Relaxed structures from a DFT study of Al(C2H5)3 adsorbed on Al/Cu-terminated η2-CuAl(001) (axes b < c < a)

They can include metastable forms and reference structures, such as a clean host or a free molecule. Learned potentials proposed many of the starting structures, and made any amorphous part.

A slab (Al61C6Cu55H15), relaxed in rev-vdW-DF2 with the first 80 atoms held:
137
Lattice="11.861 0 0 -5.7262 10.3872 0 0 0 30" pbc="T T F"
Al 3.222 1.439 6
Cu 5.719 1.651 6.026
Al -0.295 3.516 6
Cu 2.202 3.728 6.026
Al 8.048 5.594 6
Cu -1.315 5.806 6.026
Al 4.531 7.671 6
Cu 7.028 7.883 6.026
Al 1.013 9.749 6
Cu 3.511 9.961 6.026
Al 8.217 1.863 6.053
Al 4.699 3.94 6.053
Al 1.182 6.018 6.053
Al -2.335 8.095 6.053
Al 6.008 10.173 6.053
Cu 1.074 1.818 7.314
Cu 9.417 3.895 7.314
Cu 5.9 5.973 7.314
Cu 2.382 8.05 7.314
Cu -1.135 10.128 7.314
Cu 10.333 1.429 7.399
Cu 6.815 3.507 7.399
Cu 3.298 5.584 7.399
Cu -0.219 7.662 7.399
Cu -3.737 9.739 7.399
Al 5.745 1.694 8.638
Al 2.228 3.772 8.638
Al -1.29 5.849 8.638
Al 7.054 7.926 8.638
Al 3.536 10.004 8.638
Al 2.954 0.985 8.86
Al -0.563 3.063 8.86
Al 7.78 5.14 8.86
Al 4.263 7.217 8.86
Al 0.745 9.295 8.86
Al 0.163 0.276 9.083
Al 8.507 2.353 9.083
Al 4.989 4.431 9.083
Al 1.472 6.508 9.083
Al -2.046 8.586 9.083
Cu 7.436 0.541 10.321
Cu 3.919 2.618 10.321
Cu 0.401 4.696 10.321
Cu -3.116 6.773 10.321
Cu 5.227 8.851 10.321
Cu 4.834 0.152 10.406
Cu 1.317 2.229 10.406
Cu -2.201 4.307 10.406
Cu 6.143 6.384 10.406
Cu 2.625 8.462 10.406
Al 9.552 0.107 11.668
Cu 0.189 0.319 11.694
Al 2.686 0.531 11.72
Al 6.035 2.185 11.668
Cu 8.532 2.397 11.694
Al -0.832 2.608 11.72
Al 2.517 4.262 11.668
Cu 5.015 4.474 11.694
Al 7.512 4.686 11.72
Al -1 6.34 11.668
Cu 1.497 6.551 11.694
Al 3.995 6.763 11.72
Al -4.518 8.417 11.668
Cu -2.02 8.629 11.694
Al 0.477 8.841 11.72
Cu 7.404 0.486 12.982
Cu 3.886 2.564 12.982
Cu 0.369 4.641 12.982
Cu -3.148 6.718 12.982
Cu 5.195 8.796 12.982
Cu 4.802 0.097 13.067
Cu 1.284 2.175 13.067
Cu -2.233 4.252 13.067
Cu 6.111 6.33 13.067
Cu 2.593 8.407 13.067
Al 0.214 0.362 14.305
Al 8.557 2.44 14.305
Al 5.04 4.517 14.305
Al 1.523 6.595 14.305
Al -1.995 8.672 14.305
Al 5.784 1.765 14.538
Al 2.28 3.846 14.516
Al 7.105 7.998 14.531
Al 3.577 10.072 14.537
Al -1.287 5.878 14.601
Al -0.515 3.092 14.74
Al 7.771 5.201 14.736
Al 2.992 1.034 14.754
Al 4.291 7.272 14.76
Al 0.783 9.351 14.76
Cu 10.254 1.301 16.056
Cu 6.746 3.367 16.079
Cu 0.641 5.151 16.132
Cu 3.213 5.443 16.085
Cu -0.294 7.528 16.059
Cu -3.822 9.614 16.075
Cu 7.707 0.999 16.198
Cu 4.173 3.074 16.201
Cu -2.813 7.211 16.221
Cu 5.494 9.296 16.183
Al 8.975 3.122 17.136
Al 5.438 5.164 17.108
Al 1.908 7.247 17.096
Al -1.61 9.338 17.092
Al 0.577 1.007 17.154
Cu -0.462 3.231 17.23
Cu 7.905 5.304 17.225
Cu 3.035 1.166 17.261
Al 5.516 1.327 17.322
Al 1.977 3.414 17.327
Cu 4.368 7.38 17.264
Al 6.85 7.541 17.298
Cu 0.844 9.466 17.268
Al 3.319 9.63 17.32
Al -1.454 5.528 17.633
H 2.689 4.124 19.304
H -0.723 7.173 19.267
Al -0.033 3.979 19.496
C -1.084 6.178 19.592
H 9.531 1.684 19.73
H 2.078 6.516 19.944
H -3.158 6.809 19.851
C 1.893 4.325 20.062
H 8.712 3.199 20.155
H -0.256 5.902 20.282
C -2.362 6.32 20.432
C 9.42 2.438 20.529
C 2.223 5.697 20.671
H 2.075 3.526 20.807
H -2.754 5.344 20.752
C -1.086 3.045 20.906
H 3.268 5.761 21.015
H -0.412 2.244 21.266
H -2.188 6.924 21.337
H 8.926 1.935 21.377
H 1.579 5.921 21.538
H -1.201 3.734 21.764

A slab (Al61C6Cu55H15), relaxed in rev-vdW-DF2 with the first 80 atoms held:
137
Lattice="11.861 0 0 -5.7262 10.3872 0 0 0 30" pbc="T T F"
Al 3.222 1.439 6
Cu 5.719 1.651 6.026
Al -0.295 3.516 6
Cu 2.202 3.728 6.026
Al 8.048 5.594 6
Cu -1.315 5.806 6.026
Al 4.531 7.671 6
Cu 7.028 7.883 6.026
Al 1.013 9.749 6
Cu 3.511 9.961 6.026
Al 8.217 1.863 6.053
Al 4.699 3.94 6.053
Al 1.182 6.018 6.053
Al -2.335 8.095 6.053
Al 6.008 10.173 6.053
Cu 1.074 1.818 7.314
Cu 9.417 3.895 7.314
Cu 5.9 5.973 7.314
Cu 2.382 8.05 7.314
Cu -1.135 10.128 7.314
Cu 10.333 1.429 7.399
Cu 6.815 3.507 7.399
Cu 3.298 5.584 7.399
Cu -0.219 7.662 7.399
Cu -3.737 9.739 7.399
Al 5.745 1.694 8.638
Al 2.228 3.772 8.638
Al -1.29 5.849 8.638
Al 7.054 7.926 8.638
Al 3.536 10.004 8.638
Al 2.954 0.985 8.86
Al -0.563 3.063 8.86
Al 7.78 5.14 8.86
Al 4.263 7.217 8.86
Al 0.745 9.295 8.86
Al 0.163 0.276 9.083
Al 8.507 2.353 9.083
Al 4.989 4.431 9.083
Al 1.472 6.508 9.083
Al -2.046 8.586 9.083
Cu 7.436 0.541 10.321
Cu 3.919 2.618 10.321
Cu 0.401 4.696 10.321
Cu -3.116 6.773 10.321
Cu 5.227 8.851 10.321
Cu 4.834 0.152 10.406
Cu 1.317 2.229 10.406
Cu -2.201 4.307 10.406
Cu 6.143 6.384 10.406
Cu 2.625 8.462 10.406
Al 9.552 0.107 11.668
Cu 0.189 0.319 11.694
Al 2.686 0.531 11.72
Al 6.035 2.185 11.668
Cu 8.532 2.397 11.694
Al -0.832 2.608 11.72
Al 2.517 4.262 11.668
Cu 5.015 4.474 11.694
Al 7.512 4.686 11.72
Al -1 6.34 11.668
Cu 1.497 6.551 11.694
Al 3.995 6.763 11.72
Al -4.518 8.417 11.668
Cu -2.02 8.629 11.694
Al 0.477 8.841 11.72
Cu 7.404 0.486 12.982
Cu 3.886 2.564 12.982
Cu 0.369 4.641 12.982
Cu -3.148 6.718 12.982
Cu 5.195 8.796 12.982
Cu 4.802 0.097 13.067
Cu 1.284 2.175 13.067
Cu -2.233 4.252 13.067
Cu 6.111 6.33 13.067
Cu 2.593 8.407 13.067
Al 0.214 0.362 14.305
Al 8.557 2.44 14.305
Al 5.04 4.517 14.305
Al 1.523 6.595 14.305
Al -1.995 8.672 14.305
Al -1.24 5.919 14.538
Al 7.093 7.993 14.535
Al 3.573 10.087 14.534
Al 5.772 1.715 14.598
Al 2.252 3.831 14.555
Al 2.961 1.018 14.703
Al 0.806 9.324 14.748
Al -0.552 3.127 14.756
Al 7.812 5.2 14.759
Al 4.298 7.273 14.76
Cu -3.816 9.603 16.043
Cu 10.268 1.299 16.08
Cu 4.19 3.061 16.121
Cu 6.736 3.38 16.062
Cu 3.221 5.45 16.071
Cu -0.304 7.539 16.08
Cu 7.673 1.03 16.244
Cu 0.7 5.139 16.226
Cu -2.84 7.23 16.198
Cu 5.49 9.307 16.189
Al 0.619 1.012 17.143
Al 8.967 3.106 17.094
Al 5.434 5.184 17.078
Al 1.904 7.276 17.095
Al -1.603 9.363 17.131
Cu 3.05 1.146 17.159
Cu 0.823 9.502 17.249
Cu -0.421 3.227 17.267
Cu 7.89 5.313 17.267
Al -1.488 5.474 17.322
Cu 4.358 7.395 17.268
Al 6.837 7.563 17.321
Al 3.3 9.649 17.309
Al 2.076 3.409 17.465
Al 5.515 1.412 17.613
H 2.556 4.739 19.012
H 6.513 2.872 19.212
Al 3.449 1.946 19.367
C 5.784 2.137 19.605
C 2.704 3.888 19.721
H -3.246 9.322 19.829
H 7.23 0.534 19.94
H 3.634 4.26 20.201
H 5.183 2.814 20.255
H 0.62 3.486 20.272
H -1.561 9.366 20.371
C 6.489 1.115 20.511
C 1.538 3.897 20.723
C -2.59 9.65 20.653
H 5.782 0.395 20.945
C 2.993 0.771 20.904
H 1.305 4.917 21.068
H 1.942 0.994 21.16
H 7.017 1.608 21.343
H -2.858 9.05 21.539
H 1.767 3.29 21.61
H 3.583 1.072 21.79

A slab (Al61C6Cu55H15), relaxed in rev-vdW-DF2 with the first 80 atoms held:
137
Lattice="11.861 0 0 -5.7262 10.3872 0 0 0 30" pbc="T T F"
Al 3.222 1.439 6
Cu 5.719 1.651 6.026
Al -0.295 3.516 6
Cu 2.202 3.728 6.026
Al 8.048 5.594 6
Cu -1.315 5.806 6.026
Al 4.531 7.671 6
Cu 7.028 7.883 6.026
Al 1.013 9.749 6
Cu 3.511 9.961 6.026
Al 8.217 1.863 6.053
Al 4.699 3.94 6.053
Al 1.182 6.018 6.053
Al -2.335 8.095 6.053
Al 6.008 10.173 6.053
Cu 1.074 1.818 7.314
Cu 9.417 3.895 7.314
Cu 5.9 5.973 7.314
Cu 2.382 8.05 7.314
Cu -1.135 10.128 7.314
Cu 10.333 1.429 7.399
Cu 6.815 3.507 7.399
Cu 3.298 5.584 7.399
Cu -0.219 7.662 7.399
Cu -3.737 9.739 7.399
Al 5.745 1.694 8.638
Al 2.228 3.772 8.638
Al -1.29 5.849 8.638
Al 7.054 7.926 8.638
Al 3.536 10.004 8.638
Al 2.954 0.985 8.86
Al -0.563 3.063 8.86
Al 7.78 5.14 8.86
Al 4.263 7.217 8.86
Al 0.745 9.295 8.86
Al 0.163 0.276 9.083
Al 8.507 2.353 9.083
Al 4.989 4.431 9.083
Al 1.472 6.508 9.083
Al -2.046 8.586 9.083
Cu 7.436 0.541 10.321
Cu 3.919 2.618 10.321
Cu 0.401 4.696 10.321
Cu -3.116 6.773 10.321
Cu 5.227 8.851 10.321
Cu 4.834 0.152 10.406
Cu 1.317 2.229 10.406
Cu -2.201 4.307 10.406
Cu 6.143 6.384 10.406
Cu 2.625 8.462 10.406
Al 9.552 0.107 11.668
Cu 0.189 0.319 11.694
Al 2.686 0.531 11.72
Al 6.035 2.185 11.668
Cu 8.532 2.397 11.694
Al -0.832 2.608 11.72
Al 2.517 4.262 11.668
Cu 5.015 4.474 11.694
Al 7.512 4.686 11.72
Al -1 6.34 11.668
Cu 1.497 6.551 11.694
Al 3.995 6.763 11.72
Al -4.518 8.417 11.668
Cu -2.02 8.629 11.694
Al 0.477 8.841 11.72
Cu 7.404 0.486 12.982
Cu 3.886 2.564 12.982
Cu 0.369 4.641 12.982
Cu -3.148 6.718 12.982
Cu 5.195 8.796 12.982
Cu 4.802 0.097 13.067
Cu 1.284 2.175 13.067
Cu -2.233 4.252 13.067
Cu 6.111 6.33 13.067
Cu 2.593 8.407 13.067
Al 0.214 0.362 14.305
Al 8.557 2.44 14.305
Al 5.04 4.517 14.305
Al 1.523 6.595 14.305
Al -1.995 8.672 14.305
Al -1.236 5.923 14.532
Al 7.093 7.994 14.533
Al 3.575 10.086 14.532
Al 5.778 1.725 14.582
Al 2.239 3.815 14.582
Al 2.97 1.012 14.71
Al -0.563 3.128 14.747
Al 0.803 9.327 14.747
Al 7.813 5.2 14.759
Al 4.299 7.275 14.759
Cu -3.817 9.602 16.038
Cu 10.269 1.297 16.077
Cu 4.18 3.061 16.119
Cu 6.735 3.379 16.063
Cu 3.225 5.452 16.063
Cu -0.304 7.541 16.077
Cu 7.676 1.028 16.235
Cu 0.712 5.141 16.235
Cu -2.842 7.228 16.193
Cu 5.493 9.31 16.192
Al 0.628 1.032 17.136
Al 8.97 3.105 17.091
Al 5.433 5.182 17.078
Al 1.906 7.277 17.091
Al -1.609 9.358 17.137
Cu 3.046 1.141 17.168
Cu -0.417 3.23 17.246
Cu 0.821 9.504 17.246
Cu 7.89 5.311 17.267
Al -1.488 5.472 17.307
Cu 4.359 7.396 17.267
Al 6.839 7.563 17.318
Al 3.302 9.649 17.307
Al 5.519 1.42 17.574
Al 2.097 3.441 17.575
H 6.527 2.805 19.197
H 2.828 4.994 19.198
Al 3.492 1.892 19.347
C 5.762 2.115 19.605
C 2.589 3.991 19.605
H 7.188 0.498 19.914
H 0.487 4.468 19.915
H 5.22 2.835 20.264
H 3.48 3.859 20.263
C 6.424 1.045 20.488
C 1.333 4.057 20.487
H 5.702 0.296 20.844
H 1.021 3.063 20.84
H 3.405 0.036 21.055
H 1.902 0.928 21.053
C 2.998 1.063 21.076
H 6.916 1.486 21.37
H 1.484 4.697 21.372
C 3.419 1.775 22.368
H 4.512 1.881 22.442
H 2.988 2.786 22.439
H 3.091 1.227 23.267

A slab (Al61C6Cu55H15), relaxed in rev-vdW-DF2 with the first 80 atoms held:
137
Lattice="11.861 0 0 -5.7262 10.3872 0 0 0 30" pbc="T T F"
Al 3.222 1.439 6
Cu 5.719 1.651 6.026
Al -0.295 3.516 6
Cu 2.202 3.728 6.026
Al 8.048 5.594 6
Cu -1.315 5.806 6.026
Al 4.531 7.671 6
Cu 7.028 7.883 6.026
Al 1.013 9.749 6
Cu 3.511 9.961 6.026
Al 8.217 1.863 6.053
Al 4.699 3.94 6.053
Al 1.182 6.018 6.053
Al -2.335 8.095 6.053
Al 6.008 10.173 6.053
Cu 1.074 1.818 7.314
Cu 9.417 3.895 7.314
Cu 5.9 5.973 7.314
Cu 2.382 8.05 7.314
Cu -1.135 10.128 7.314
Cu 10.333 1.429 7.399
Cu 6.815 3.507 7.399
Cu 3.298 5.584 7.399
Cu -0.219 7.662 7.399
Cu -3.737 9.739 7.399
Al 5.745 1.694 8.638
Al 2.228 3.772 8.638
Al -1.29 5.849 8.638
Al 7.054 7.926 8.638
Al 3.536 10.004 8.638
Al 2.954 0.985 8.86
Al -0.563 3.063 8.86
Al 7.78 5.14 8.86
Al 4.263 7.217 8.86
Al 0.745 9.295 8.86
Al 0.163 0.276 9.083
Al 8.507 2.353 9.083
Al 4.989 4.431 9.083
Al 1.472 6.508 9.083
Al -2.046 8.586 9.083
Cu 7.436 0.541 10.321
Cu 3.919 2.618 10.321
Cu 0.401 4.696 10.321
Cu -3.116 6.773 10.321
Cu 5.227 8.851 10.321
Cu 4.834 0.152 10.406
Cu 1.317 2.229 10.406
Cu -2.201 4.307 10.406
Cu 6.143 6.384 10.406
Cu 2.625 8.462 10.406
Al 9.552 0.107 11.668
Cu 0.189 0.319 11.694
Al 2.686 0.531 11.72
Al 6.035 2.185 11.668
Cu 8.532 2.397 11.694
Al -0.832 2.608 11.72
Al 2.517 4.262 11.668
Cu 5.015 4.474 11.694
Al 7.512 4.686 11.72
Al -1 6.34 11.668
Cu 1.497 6.551 11.694
Al 3.995 6.763 11.72
Al -4.518 8.417 11.668
Cu -2.02 8.629 11.694
Al 0.477 8.841 11.72
Cu 7.404 0.486 12.982
Cu 3.886 2.564 12.982
Cu 0.369 4.641 12.982
Cu -3.148 6.718 12.982
Cu 5.195 8.796 12.982
Cu 4.802 0.097 13.067
Cu 1.284 2.175 13.067
Cu -2.233 4.252 13.067
Cu 6.111 6.33 13.067
Cu 2.593 8.407 13.067
Al 0.214 0.362 14.305
Al 8.557 2.44 14.305
Al 5.04 4.517 14.305
Al 1.523 6.595 14.305
Al -1.995 8.672 14.305
Al 2.282 3.845 14.534
Al -1.251 5.916 14.535
Al 7.091 8.004 14.538
Al 5.75 1.727 14.598
Al 3.577 10.055 14.553
Al 2.949 1.052 14.747
Al 0.771 9.316 14.704
Al -0.532 3.121 14.761
Al 7.817 5.197 14.759
Al 4.313 7.259 14.757
Cu -0.302 7.528 16.043
Cu 7.691 0.993 16.121
Cu 10.251 1.297 16.073
Cu 6.742 3.376 16.062
Cu 3.214 5.465 16.079
Cu -3.805 9.606 16.08
Cu 4.231 3.063 16.242
Cu 0.673 5.147 16.188
Cu -2.85 7.236 16.197
Cu 5.47 9.326 16.227
Al 0.625 1.025 17.096
Al 8.95 3.106 17.079
Al 5.425 5.198 17.093
Al 1.894 7.263 17.144
Al -1.58 9.35 17.13
Cu 3.096 1.154 17.247
Cu 0.838 9.458 17.161
Cu -0.455 3.232 17.268
Al 2.029 3.394 17.308
Cu 7.877 5.32 17.267
Al -1.505 5.485 17.321
Cu 4.336 7.422 17.268
Al 6.82 7.572 17.322
Al 3.288 9.695 17.461
Al 5.606 1.36 17.613
H 9.933 0.349 19.031
H 6.413 2.943 19.212
Al 1.336 10.191 19.373
C 6.106 1.952 19.601
C 9.114 0.085 19.743
H -0.863 7.909 19.816
H 4.012 2.481 19.926
H 9.008 1.082 20.223
H 6.981 1.739 20.256
H 4.005 8.442 20.296
H -1.629 9.417 20.338
C 4.867 2.091 20.499
C -0.896 8.648 20.635
C 3.943 9.446 20.745
H 4.556 1.127 20.922
C 0.497 9.237 20.901
H 4.956 9.715 21.085
H 1.188 8.419 21.17
H 5.05 2.781 21.339
H -1.31 8.134 21.518
H 3.303 9.367 21.635
H 0.471 9.904 21.783

A slab (Al61C6Cu55H15), relaxed in rev-vdW-DF2 with the first 80 atoms held:
137
Lattice="11.861 0 0 -5.7262 10.3872 0 0 0 30" pbc="T T F"
Al 3.222 1.439 6
Cu 5.719 1.651 6.026
Al -0.295 3.516 6
Cu 2.202 3.728 6.026
Al 8.048 5.594 6
Cu -1.315 5.806 6.026
Al 4.531 7.671 6
Cu 7.028 7.883 6.026
Al 1.013 9.749 6
Cu 3.511 9.961 6.026
Al 8.217 1.863 6.053
Al 4.699 3.94 6.053
Al 1.182 6.018 6.053
Al -2.335 8.095 6.053
Al 6.008 10.173 6.053
Cu 1.074 1.818 7.314
Cu 9.417 3.895 7.314
Cu 5.9 5.973 7.314
Cu 2.382 8.05 7.314
Cu -1.135 10.128 7.314
Cu 10.333 1.429 7.399
Cu 6.815 3.507 7.399
Cu 3.298 5.584 7.399
Cu -0.219 7.662 7.399
Cu -3.737 9.739 7.399
Al 5.745 1.694 8.638
Al 2.228 3.772 8.638
Al -1.29 5.849 8.638
Al 7.054 7.926 8.638
Al 3.536 10.004 8.638
Al 2.954 0.985 8.86
Al -0.563 3.063 8.86
Al 7.78 5.14 8.86
Al 4.263 7.217 8.86
Al 0.745 9.295 8.86
Al 0.163 0.276 9.083
Al 8.507 2.353 9.083
Al 4.989 4.431 9.083
Al 1.472 6.508 9.083
Al -2.046 8.586 9.083
Cu 7.436 0.541 10.321
Cu 3.919 2.618 10.321
Cu 0.401 4.696 10.321
Cu -3.116 6.773 10.321
Cu 5.227 8.851 10.321
Cu 4.834 0.152 10.406
Cu 1.317 2.229 10.406
Cu -2.201 4.307 10.406
Cu 6.143 6.384 10.406
Cu 2.625 8.462 10.406
Al 9.552 0.107 11.668
Cu 0.189 0.319 11.694
Al 2.686 0.531 11.72
Al 6.035 2.185 11.668
Cu 8.532 2.397 11.694
Al -0.832 2.608 11.72
Al 2.517 4.262 11.668
Cu 5.015 4.474 11.694
Al 7.512 4.686 11.72
Al -1 6.34 11.668
Cu 1.497 6.551 11.694
Al 3.995 6.763 11.72
Al -4.518 8.417 11.668
Cu -2.02 8.629 11.694
Al 0.477 8.841 11.72
Cu 7.404 0.486 12.982
Cu 3.886 2.564 12.982
Cu 0.369 4.641 12.982
Cu -3.148 6.718 12.982
Cu 5.195 8.796 12.982
Cu 4.802 0.097 13.067
Cu 1.284 2.175 13.067
Cu -2.233 4.252 13.067
Cu 6.111 6.33 13.067
Cu 2.593 8.407 13.067
Al 0.214 0.362 14.305
Al 8.557 2.44 14.305
Al 5.04 4.517 14.305
Al 1.523 6.595 14.305
Al -1.995 8.672 14.305
Al 5.786 1.766 14.528
Al 2.263 3.842 14.533
Al -1.249 5.915 14.541
Al 7.098 7.999 14.532
Al 3.548 10.017 14.618
Al 2.966 1.039 14.736
Al 4.316 7.237 14.727
Al 0.75 9.346 14.742
Al -0.534 3.121 14.757
Al 7.816 5.195 14.766
Cu -0.292 7.534 16.042
Cu 10.254 1.299 16.059
Cu 6.735 3.371 16.081
Cu 3.208 5.456 16.069
Cu -3.798 9.602 16.066
Cu 7.71 0.987 16.169
Cu 4.183 3.06 16.161
Cu 0.676 5.159 16.208
Cu -2.845 7.23 16.201
Cu 5.47 9.311 16.166
Al 0.604 1.001 17.1
Al 8.948 3.091 17.102
Al 5.42 5.191 17.082
Al 1.932 7.301 17.122
Cu 3.075 1.139 17.232
Cu 4.353 7.406 17.206
Al -1.589 9.319 17.176
Cu 0.874 9.473 17.226
Cu -0.457 3.228 17.26
Al 2.022 3.383 17.316
Cu 7.876 5.317 17.27
Al -1.506 5.482 17.328
Al 6.818 7.579 17.311
Al 5.576 1.444 17.438
Al 3.379 9.741 17.7
H 5.23 2.708 19.162
H -0.153 0.343 19.438
Al 0.24 10.134 19.375
C 3.849 10.261 19.59
H 9.272 0.927 19.724
C 5.669 1.84 19.696
H 7.669 2.718 19.76
H 5.65 9.052 19.907
C 5.299 10.089 20.034
H 3.192 9.656 20.247
H 4.836 1.594 20.387
H -0.242 7.206 20.358
C 6.906 2.339 20.46
H 1.451 7.574 20.719
H 7.383 1.551 21.063
H 6.651 3.166 21.142
C 0.416 7.74 21.062
C 0.076 9.236 21.129
H 5.459 10.375 21.088
H -0.96 9.383 21.485
H 0.722 9.751 21.862
H 0.313 7.249 22.043
